Computed values

formula  symmetry  system  method  remark  result  measured
TiIrO$_{4}$  Cmmm  -  PBE  doubtful: it includes the strain energy of another functional's geometry  formation energy -1.86 eV atom⁻¹  -
Sc$_{2}$GaN$_{3}$  I4/mmm  (001) surface, thickness t = 19.7 Å  LDA  -  electron affinity 3.72 eV  -
Sn3GeSe4  Cm  sheet, 2 layers  HSE06  -  calculated bandgap 0.48 eV  -
potassium aluminium tetrafluoride  I$\bar{4}$m2  Pb substitutional on K, substitution level 1/8  PBE  -  total magnetization of the cell 1 μB; max. atomic spin moment m$_{s}$ 0.300 μB  -
Hf$_{2}$ZrS$_{4}$Se$_{2}$  C2/m  ultrathin sheet, 1-layer  r2SCAN+D3(BJ)  -  ionization energy 6.31 eV  -
β-GaS  P63/mmc  sheet, 1 layer  r2SCAN+D3(BJ)  -  energy of cleavage 0.26 J m-2  -
Y3TlZnAs2P2  Cmm2  -  PET-OMat-S (machine-learned potential)  -  G$_{Hill}$ 6.79 GPa; VRH-averaged elastic modulus E 19.21 GPa; Γ-point frequency of the computational cell's topmost phonon branch 290.6 cm^-1; excess enthalpy over a mechanical mixture of P$\bar{4}$3m Y$_{3}$TlZnP$_{4}$ and P$\bar{4}$3m Y$_{3}$TlZnAs$_{4}$ -1.341 meV atom⁻¹  -
Cd$_{2}$HgSTe$_{2}$  Imm2  -  r2SCAN  -  volume 31.9 Å^3/atom  -
Sn$_{2}$Si$_{4}$C$_{5}$Ge  Cm  B substitutional on Si (site 3 of 4), doped with 12.5% boron  PBEsol  -  electronic DOS in a window of about ±0.4 eV centered on the Fermi energy 0.079 states/eV per atom  -
Mo$_{3}$Se$_{2}$STe$_{3}$  -  ultrathin sheet  LDA  doubtful  conduction-band effective mass 0.64 m₀  -
Ti3TaNbRu5  Pm  -  BLYP  -  formation energy -0.60 eV atom⁻¹  -
tetragonal titanium(II) hydride  -  (101) surface, thickness t = 5.0 Å  PBEsol  -  work function 4.26 eV  -
Li$_{2}$AgSb  Cmcm  (100) surface, thickness t = 8.1 Å  PBE  -  ionization energy 3.45 eV  -
CdI2-type platinum(IV) selenide  -  ultrathin sheet, 5-layer-thick film  PBE+D3(BJ)  -  average nearest-neighbor distance ⟨d$_{NN}$⟩ 2.523 Å; vertical distance between the top and bottom atoms 22.07 Å; mean interlayer spacing ⟨d⟩ 4.867 Å  -
Cd$_{3}$Zn$_{3}$S$_{4}$Se$_{2}$  P3m1  Al substitutional on Cd (site 2 of 3), substitution level 1/9  PBE0  -  calculated largest spacing between adjacent energy levels near the Fermi level 2.088 eV; calculated energy gap between occupied and unoccupied states 0.000 eV  -
ordered W$_{0.25}$Mo$_{0.75}$C  P$\bar{6}$m2  P substitutional on C (next to 6 Mo), substitution level 1/12  PBEsol  -  energy of substitution 0.37 eV  -
YCuZn$_{2}$  Fm$\bar{3}$m  -  PBEsol  -  volume 16.5 Å^3/atom  -
4H-zinc monosulfide  -  (11$\bar{2}$0) surface, thickness t = 3.8 Å  PBE  -  calculated bandgap 2.98 eV  bulk ZnS (4H, P63mc): band gap 3.85 eV
CdO  Fm-3m  (001) surface, 12.0 Å film  PBE  -  surface energy σ 0.54 J m-2  CdO (Fm-3m): mean surface energy 0.5 J/m² (rough surface enthalpy from heat of dissolution of powder, heat of solution calorimetry)
CoCuAl$_{2}$  P4/mmm  (110) surface, thickness t = 8.2 Å  r2SCAN  -  net spin moment 0.18 μB/atom  -
SrZnOS  Cmcm  -  optB88-vdW  -  volume 18.0 Å^3/atom  -
ordered Sb$_{2}$Se$_{0.5}$Te$_{2.5}$  P2/m  ultrathin sheet, 2-layer-thick film  PBE+D3(BJ)  -  calculated E$_{g}$^dir 0.427 eV  -
sulvanite-type copper tantalum sulfide  P$\bar{4}$3m  neutral Cu-on-Ta antisite defect, calculated in a cell of 32 atoms  r2SCAN  -  total magnetization of the cell 2 μB; max. atomic spin moment m$_{s}$ 0.279 μB  -
MnFe$_{3}$Ni$_{12}$  P4/mmm  -  PBEsol  -  electronic DOS in a window of about ±0.4 eV centered on the Fermi energy 0.841 states/eV per atom; spin polarisation in the vicinity of the Fermi level -38.38 %; max. atomic spin moment m$_{s}$ 3.128 μB  -